First-principles data

According to DFT-PBEsol, ordered NaTa0.5Nb0.5O3 [P4/m, tetragonal] has an E_f of -2.6 eV/atom.

According to DFT-PBEsol, the (11-20) face of titanium bismuth aluminum oxide (TiBi2AlO6) [R-3, rhombohedral] (5.5 Å film) (remark: doubtful: the gap is so narrow that the bands may be crossed or inverted) has a theoretical E_g^dir of 0.433 eV.

According to DFT-PBE, the (010) face of chromium iron telluride (CrFeTe2) [Imm2, orthorhombic] (11.4 Å film) has a mean density of states in a window of roughly ±0.2 eV centred on E_F of 0.698 states/eV per atom, a spin polarisation in the vicinity of the Fermi level of -17.30 % and a maximum site-projected spin moment of 3.401 μB.

According to DFT-PBE, the (11-20) face of ordered Cd0.5Zn0.5S0.5Se0.5 [P3m1, trigonal] (6.2 Å film) has a surface energy σ of 0.3 J m-2.

At the PBE0 level, a sheet of NiO8ICl [R3] (2 layers) shows a theoretical E_g of 4.2 eV.

In the lab, RuSi (phase not stated) shows a formation enthalpy of -15.9 kcal/mol (298 K). According to rSCAN, FeSi-type ruthenium monosilicide (remark: doubtful: it includes the strain energy of another functional's geometry) has an E_f of -0.6 eV/atom.

At the DFT-r2SCAN level, a neutral Nb-on-Al antisite (next to 8 Al and 4 Ti) in Ti4Nb3Al9 [P4/mmm] (32-atom cell) shows a mean outward displacement of first-shell atoms from the defect site of 0.032 Å and a maximum host-atom displacement of 0.109 Å.

According to LAK, NbVSn2O8 [Immm] (remark: doubtful: it includes the strain energy of another functional's geometry) has a ΔH_mix relative to VSn3O8 (Immm) and Nb3VO8 (Immm) of -40.23 meV per atom.

According to DFT-PBEsol, the (010) face of ordered Zr0.5Ti0.5O2 [Pc, monoclinic] (5.0 Å film) has an E_vac − E_VBM of 7.7 eV.

According to DFT (LDA), Ga_Cd in ordered Mg0.25Cd0.25Zn0.5O [Pmm2, orthorhombic] (under -3% of biaxial strain in the (100) plane ({100} on the underlying tetragonal axes), 1 in 4) has a substitutional energy of -1.9 eV.

At the DFT-PBEsol level, Sb_S in wurtzite cadmium monosulfide (1 in 18) shows a substitutional energy of 2.7 eV.

At the DFT-r2SCAN level, W substituting for Zr (site 2 of 2) in Zr3Ta2C5 [C2/m] (1 in 9) shows a length of lattice vector a of 5.600 Å, a b-axis lattice constant of 3.234 Å, a c-axis length of 13.38 Å, an average distance from the dopant site to its 6 nearest neighbors of 2.279 Å and a per-atom volume change ΔV/V_0 of -1.605 %.

According to MACE-MPA-0 (machine-learned potential), the (10-10) face of ZrSiC2 [P63mc, hexagonal] (11.5 Å film) has a surface energy σ of 0.4 J m-2.

At the DFT-PBEsol level, Sc_Zr in zirconium sulfocarbide MAX phase [P63/mmc, hexagonal] (1 in 16) shows a substitutional energy of 0.0 eV.

According to PET-MAD-S 1.6 (machine-learned potential), InBPAs [P3m1, trigonal] (remark: without LO-TO splitting) has a highest Γ-point phonon frequency of 688 cm-1.

At the revPBE level, BaPbAlTaO6 [F-43m] shows a G_Hill of 86.05 GPa, a Young's modulus (Voigt–Reuss–Hill average) of 218.2 GPa, a highest Γ-point phonon frequency of the simulation cell of 757.4 cm-1, a ΔH_mix relative to Ba2AlTaO6 (Fm-3m) and Pb2AlTaO6 (Fm-3m) of 0.621 meV per atom, a ν (Hill average) of 0.268 and a longitudinal wave speed c_L in a polycrystal of 5.705 km s⁻¹.